Simulation summary

Formula & Space group & Case & Method & Remark & Result \\
\hline
Sm2O2S & P-3m1 & - & full matrix elements in PBEsol, on HSE06's bands & - & electron mobility μ$_{e}$ (full matrix elements) 48 cm² V⁻¹ s⁻¹; μ$_{p}$ (full-matrix-element calculation) 14 cm² V⁻¹ s⁻¹ \\
ScHf$_{5}$Si$_{4}$ & #38 & - & DFT (r2SCAN) & - & calculated density 9.61 g cm⁻³; decomposition energy (negative if stable) 29 meV atom⁻¹; cohesive energy (E$_{coh}$) 6.26 eV per atom; density of states at the Fermi level 0.75 per eV per atom \\
Ti$_{4}$MoTe$_{4}$ & #87 & - & r2SCAN+rVV10 & - & CIELAB chroma 4; CIELAB lightness 73; color coordinate a* 1; b* component in CIE L*a*b* color space 4; solar absorptance of a flat surface 54 %; visible light transmittance of a film 10 nm thick 29 % \\
Na$_{3}$BP$_{2}$ & #14 & temperature: 600, bands: hse06, doping: 19 & Boltzmann transport at a constant relaxation time (r2SCAN's bands fitted to HSE06's, with spin-orbit coupling) & - & S (p = 10¹⁹ cm⁻³, T = 600 K, constant τ) 436 μV/K; conductivity mass of holes (p = 10¹⁹ cm⁻³, T = 600 K) 1.45 m₀; hole Fermi-surface complexity factor (carrier density 10¹⁹ cm⁻³, T = 600 K) 1.0; maximum p-type power factor at 600 K (τ = 10 fs) 13.8 μW/(cm K²); best-axis power factor S²σ at optimal hole doping at 600 K for a relaxation time of 10 fs 23.0 μW/(cm K²); thermoelectric power factor (PF) anisotropy ratio, best/worst axis, with hole doping optimised for the best axis (T = 600 K) 3.7 \\
ilmenite-type CuVO$_{3}$ & #148 & (0001) surface & r2SCAN+U & - & surface energy σ 0.5 J m⁻² \\
BiCrO$_{4}$ & #141 & - & DFT (r2SCAN) & - & average volume per atom 14 A^3/atom \\
SrPtSi & #198 & (201) surface & DFT (r2SCAN) & - & work function 3.5 eV \\
HfTa$_{3}$Ga$_{2}$ & #187 & spin-orbit: if heavy & the Boltzmann equation for a metal (on r2SCAN's electron-phonon coupling, with PBEsol's spin-orbit correction) & - & resistivity due to electron-phonon scattering at 300 K 57.42 μΩ cm; phonon-limited resistivity at 300 K along the most conductive direction (r2SCAN, with any spin-orbit correction) 40.73 μΩ cm; ratio of worst-direction to best-direction resistivity in r2SCAN, after any SOC correction 1.77; electronic mean free path ℓ at T = 300 K from r²SCAN, with any spin–orbit coupling correction included 3.5 nm; Drude relaxation time at 300 K (r2SCAN, with any spin-orbit correction) 7.0 fs; r2SCAN resistivity of a square wire of width 8 nm at 300 K, including any spin-orbit correction 56.3 μΩ cm \\
Ba$_{2}$La$_{2}$Se$_{5}$ & #63 & - & DFT (r2SCAN) & - & high-frequency dielectric constant ε$_{∞}$ (r2SCAN) 5.61 \\
ordered Sn$_{0.875}$Si$_{0.125}$O$_{2}$ & #71 & - & strained cells' stresses (r2SCAN) & - & longitudinal modulus C$_{L}$ as entered in AMSET 350 GPa \\
Nb$_{8}$Tc & #139 & (110) surface & DFT (r2SCAN) & - & work function 4.6 eV \\
Cu$_{2}$ZnSiSe$_{3}$S & #1 & temperature: 900, bands: hse06, carriers: holes, doping: 19 & AMSET without the carriers' screening of phonons (r2SCAN's bands fitted to HSE06's, with spin-orbit coupling) & - & AMSET-predicted Seebeck coefficient α at n$_{h}$ = 10¹⁹ cm⁻³ and T = 900 K 520 μV/K; peak thermoelectric power factor (PF) for holes calculated with AMSET at 900 K 23.2 μW/(cm K²); AMSET best-axis power factor S²σ at optimal hole doping at 900 K 25.5 μW/(cm K²); thermoelectric power factor (PF) anisotropy ratio, best/worst axis, with hole doping optimized for the best axis (AMSET, T = 900 K) 1.2; dimensionless figure of merit at 900 K, optimized over hole concentration, for an assumed phonon thermal conductivity 1.11 \\
CuGaTeSe & #24 & - & DFT (r2SCAN) & - & magnetic moment 0.0 μ_B/atom \\
NaNbO(P$_{2}$O$_{7}$) & #14 & - & DFT (r2SCAN) & without LO-TO splitting & ω$_{max}$(Γ) 1290 cm^-1 \\
zinc-blende HgSe & F-43m & - & r2SCAN+rVV10 & - & spectral width of the hyperbolic region 0.00 eV; CIELAB chroma 6; CIELAB lightness 65; color coordinate a* -5; b* component in CIE L*a*b* color space 3; solar absorptance of a flat surface 69 % \\
ordered Ta$_{0.5}$Nb$_{0.5}$O$_{2}$ & #80 & - & DFT (r2SCAN) & - & magnetic moment 0.0 μ_B/atom \\
Sc$_{2}$Au$_{2}$Sn & #127 & - & DFT (r2SCAN) & - & calculated energy gap 0.0 eV \\
Li$_{2}$TiSiO$_{5}$ & #62 & - & hybrid DFT (HSE06) & - & calculated energy gap 5.2 eV \\
AgMg$_{2}$InSe$_{4}$ & #8 & (100) surface & DFT (r2SCAN) & may be polar & surface energy σ 0.5 J m⁻² \\
Y2GaAs & Cmcm & - & DFT (r2SCAN) & - & calculated density 5.46 g cm⁻³; decomposition energy (negative if stable) 15 meV atom⁻¹; cohesive energy (E$_{coh}$) 4.77 eV per atom; density of states at the Fermi level 0.39 per eV per atom \\
CuSb & P63/mmc & (11-22) surface & r2SCAN+rVV10 & - & work function 4.6 eV \\
CaAu$_{5}$Cd & #119 & - & DFT (r2SCAN) & - & elastic shear modulus 22.6 GPa; Young's modulus E 63.2 GPa \\
SrSn$_{3}$Te$_{4}$ & #166 & (01-18) surface & r2SCAN+rVV10 & - & ionization energy 4.3 eV \\
Er$_{6}$C$_{3}$Te$_{2}$ & #164 & - & DFT (r2SCAN) & 4f moments left out; the magnetic order is undecided & magnetic moment 0.0 μ_B/atom \\